Relaxed structures from a DFT study of these cases:
- interstitial O in TiTaN2 (I41/amd)
- a neutral N vacancy in TiTaN2 (I41/amd)
- O trapped at a vacancy of N in TiTaN2 (I41/amd)
- a neutral Ta vacancy in TiTaN2 (I41/amd); reconstructed, with one Ti atom moved from its own site to a site of Ta
- O trapped at a vacancy of Ta in TiTaN2 (I41/amd)
- a neutral Ti vacancy in TiTaN2 (I41/amd)
- O trapped at a vacancy of Ti in TiTaN2 (I41/amd)
- O migration by the interstitial mechanism in TiTaN2 (I41/amd); on the way O takes a site of N and pushes that atom out

They can include metastable forms, forms that only their symmetry keeps from distorting, and reference structures, such as a clean host or a free molecule. Many lattices were held, and may come from another functional. Learned potentials proposed many of the starting structures, and made any amorphous part.

A supercell (64 N, 1 O, 32 Ta and 31 Ti atoms), relaxed in r2SCAN:
128
Lattice="-8.6537 -8.6537 0 8.6537 -8.6537 0 0 -8.6537 8.6664" pbc="T T T"
N 0.004 -15.122 0.011
Ti 0.024 -12.96 0.026
Ti 4.285 -12.983 0.024
N -4.402 -10.806 0.001
N 0.011 -10.795 0.013
N 4.34 -10.814 0.008
N 2.145 -8.692 0.012
Ti -4.16 -8.637 0.025
Ti 4.304 -8.649 0.009
Ta 6.555 -6.582 0.011
N -4.317 -6.472 0.012
Ta -2.128 -6.486 0.014
N 4.372 -6.488 0.028
Ta -2.162 -10.885 0.08
Ta 2.188 -10.897 0.06
N 0.053 -6.584 0.108
O -7.971 -9.35 0.682
Ti 8.637 -10.637 1.974
Ta -6.647 -8.652 2.009
Ti -0.018 -15.137 2.106
N -4.355 -12.975 2.138
Ta -2.204 -12.904 2.136
Ta 2.169 -12.947 2.126
Ti -4.258 -10.806 2.126
N 0.017 -8.686 2.142
N 4.362 -8.663 2.109
Ta 6.51 -8.646 2.115
Ta 2.139 -4.371 2.147
N 0.003 -4.295 2.142
N -2.187 -15.106 2.199
N 2.171 -15.139 2.193
N -0.019 -13.014 2.152
N 4.343 -12.997 2.156
Ti 0.011 -10.892 2.187
N -6.49 -10.837 2.167
N -2.111 -10.759 2.237
N 2.149 -10.767 2.223
Ti 4.301 -10.841 2.179
N 6.49 -10.841 2.177
N -4.417 -8.658 2.15
Ta -2.185 -8.636 2.209
Ta 2.217 -8.611 2.208
Ti -4.277 -6.513 2.174
N -2.137 -6.517 2.181
Ti -0.005 -6.512 2.236
N 2.134 -6.498 2.176
Ti 4.273 -6.477 2.19
Ta -2.133 -4.386 2.174
N -0.111 -17.146 2.499
N 0.007 -19.445 4.192
N -2.193 -17.304 4.333
N 2.158 -17.305 4.273
N -4.329 -15.152 4.304
N 4.335 -15.132 4.305
N -6.491 -12.972 4.333
Ta -4.309 -12.992 4.342
N -2.144 -12.982 4.344
Ta 0.016 -13.004 4.336
Ta 4.293 -12.939 4.341
N -4.38 -10.831 4.265
Ti -2.231 -10.835 4.31
N -0.009 -10.828 4.32
Ti 2.198 -10.84 4.331
N 4.372 -10.789 4.31
Ta -4.289 -8.668 4.339
Ta -0.008 -8.657 4.338
Ta 4.284 -8.65 4.293
Ti -2.182 -6.488 4.285
N -0.001 -6.451 4.345
Ti 2.186 -6.479 4.297
Ta -0.013 -21.551 4.399
Ti -2.102 -19.475 4.369
Ti 2.119 -19.449 4.382
N -0.004 -15.15 4.357
Ti 2.203 -15.168 4.367
Ti -2.195 -15.139 4.372
N 2.153 -12.998 4.354
N 6.472 -12.988 4.357
N -2.142 -8.662 4.411
N 2.132 -8.662 4.393
Ta -0.017 -17.343 4.515
Ti -2.169 -21.577 6.484
Ti 2.159 -21.57 6.454
N -2.15 -19.457 6.54
Ta 0.006 -19.517 6.455
N 2.148 -19.452 6.536
N -4.311 -17.313 6.485
Ti -2.143 -17.338 6.47
Ti 2.191 -17.327 6.492
N 4.364 -17.303 6.539
N -2.145 -15.208 6.494
N 2.122 -15.187 6.477
Ta 4.272 -15.151 6.486
N -6.467 -15.119 6.467
Ta -4.277 -15.126 6.479
N 6.479 -15.137 6.478
Ti -2.167 -13.067 6.505
N -4.332 -12.964 6.54
N 0.003 -12.958 6.468
Ti 2.178 -13.046 6.548
N 4.331 -13.008 6.528
N -2.176 -10.85 6.457
Ta 4.35 -10.854 6.5
Ta -4.361 -10.805 6.452
N 2.169 -10.839 6.475
Ta -0.007 -10.714 6.496
Ti 2.115 -8.644 6.515
Ta 0.008 -6.62 6.52
N -0.006 -21.704 6.56
N 0.029 -17.328 6.644
Ti 6.558 -17.312 6.579
Ta -0.014 -15.13 6.561
N 0.009 -8.671 6.566
N -6.122 -17.19 8.524
N -2.134 -21.704 8.617
N 2.151 -21.684 8.594
Ta 6.493 -19.399 8.647
Ti -0.043 -17.259 8.645
Ti -0.055 -13.168 8.567
N -2.215 -12.964 8.648
N -0.117 -11.201 8.551
Ta 2.012 -10.663 8.64
Ta 2.096 -23.811 8.66
Ti -4.287 -21.622 8.652
N -2.092 -17.346 8.664
N 6.492 -17.32 8.651
Ta 2.208 -15.149 8.656
N 2.151 -12.916 8.655
